According to harmonic transition-state theory on r2SCAN+rVV10//rev-vdW-DF2, the cleavage of adsorbed Si$_2$H$_6$ into 2 surface-bound SiH$_3$ fragments on the (0001) surface of ruthenium already carrying 2.5 acetylacetonate groups per square nanometer (1.59 nm² cell, acac: acetylacetonate) (remark: the same calculation in rev-vdW-DF2 missed its lab check on clean surfaces' barriers; any barrier to entering the layer is left out) has a log10 of the reaction probability per collision from the gas (300 °C, if the layer doesn't block it) of 0.0.
According to r2SCAN on HSE06 geometries, an Ag interstitial in baddeleyite-type HfO$_2$ (charge 0, spin 1/2, about C1 symmetry, nucleus: O with 4 Hf at 2.06 to 2.38 Å and 1 Ag at 2.32 Å, 2.32 Å from the atom with the most spin) (remark: this charge is never the stable one) has a quadrupole coupling eQVzz/h of ¹⁷O of 1.02 MHz and a net spin on the atom (in its Voronoi cell) of 0.066 electrons.
According to HSE06, an O vacancy with added 2 F near the interface of amorphous La2O3 on amorphous SiO2 (1.8 Å into the amorphous La2O3 from interface 1) (remark: one site in one model) has a net spin moment (charge state 0) of 0.00 μB.
At the optB88-vdW on rev-vdW-DF2 geometries level, an ordered monolayer of the thiol C6HF5S (R-SH → RS* + ½ H2, R = pentafluorophenyl) on bare (110) surface of RuAl (remark: this kind of calculation missed its lab check; r2SCAN+rVV10's magnetism here may be an artefact; at one density or more, a packing with broken molecules is lower, so the layer may not last) shows a packing density with the lowest energy per molecule (out of 2.66, 3.19 and 3.99) of 2.66 molecules/nm².
At the r2SCAN+rVV10 on rev-vdW-DF2 geometries level, an ordered monolayer of the amine C12H27N (R-NH2 → RNH2*, R = dodecyl) on clean Rh(111) single-crystal surface (packing density 4.6 molecules/nm², 2 per supercell) (remark: not checked against measurements) shows a reaction energy per molecule (from the uncoated surface and the gas, negative if favourable) of -2.08 eV and a work function of the uncoated surface of 5.25 eV.
According to ωB97X-D3(BJ), gaseous Ni(CO)3(CNMe)⁻ (doublet, in loosely held pieces, anion of: tricarbonyl(methyl isocyanide)nickel) has a shortest Ni-C distance of 1.773 Å.
According to r2SCAN on HSE06 geometries, a N–Y defect pair (N$_\text{i}$–Y$_\text{Al}$) in wurtzite AlN (P6$_3$mc) (charge +2, spin 1/2, about C1 symmetry, nucleus: Al with 5 N at 1.86 to 2.14 Å and 2 Al at 2.61 to 2.62 Å, 1.88 Å from the atom with the most spin) has a quadrupole coupling eQVzz/h of ²⁷Al of 10.7 MHz and a net spin on the atom (in its Voronoi cell) of 0.010 electrons.
According to r²SCAN, Ga2O3 (R-3c) (corundum-type structure, in shear on (0001) along [2-1-10], other stresses relaxed) has a strain energy (at 15.1% shear strain) of 51.7 meV/atom, a strain energy (at 15.8% shear strain) of 55.3 meV/atom, a strain energy (at 16.2% shear strain) of 57.9 meV/atom, a strain energy (at 16.6% shear strain) of 60.4 meV/atom and a strain energy (at 17.5% shear strain) of 63.4 meV/atom.